Crystal	Space group	Case	Method	Remark	Result
alpha-quartz O$_{2}$Si	P3$_{2}$21, #154	boron–lithium complex ($\mathrm{B_{Si}}$–$\mathrm{Li_{i}}$), charge 0, C1 but nearly C2 symmetry, local vibrational mode: the highest of 4, mostly of atoms other than the defect's B, in a phonon gap	r2SCAN meta-GGA	its lab check passed, but had no case like this	harmonic wavenumber 1030 cm-1
Cl-covered Si(001)-2×1	-	band of the antisymmetric deformation of GeH3 bonded to Ge (2 modes per cell) at the reacting site after the step GeH4(g) + Cl* → GeH3* + HCl(g) (at a surface Ge atom next to Si), 2.4 nm² cell	DFT (PBEsol)	the product may have lower forms	harmonic wavenumber (intensity-weighted mean) 830 cm-1
β-N$_{4}$Si$_{3}$	P6$_{3}$/m, #176	germanium–hydrogen complex ($\mathrm{Ge_{Si}}$–$\mathrm{H_{i}}$), charge +1, C1 symmetry, local vibrational mode: the highest of 4, mainly a stretch of N-H	HSE06 at r2SCAN's lattice	rough, as the stretch pulls hard on its neighbours	harmonic wavenumber 2557 cm-1